Calculated properties

According to HSE06, Ca_Hf–V_O in baddeleyite-type hafnium dioxide (ground-state structure at each charge state q) (remark: the supercell may bias an open shell's anisotropy; not checked against measurements) has a slope of the formation energy with tensile biaxial strain in the (001) plane (charge -1, Fermi level at the valence band top) of -102 meV/% and a slope of the formation energy with tensile strain under uniaxial stress along [100] (charge -1, Fermi level at the valence band top) of -77 meV/%. At the ωB97M-V//r²SCAN+rVV10 level, the etch step F2(g) → F (on a further Si) + F (on its neighbour Si), with the surface's Si-Si and Si-Si parted, and Si-Si formed (the first reaction of F2 near the Si-Si back bond of (*Si)2(*SiH)SiH) on Si(100)-(2×1) passivated with one H per dimer atom (two per dimer) (lateral cell area of 1.18 nm²) (remark: not checked against measurements) shows a reaction energy (from the separated reactants to the product) of -6.11 eV.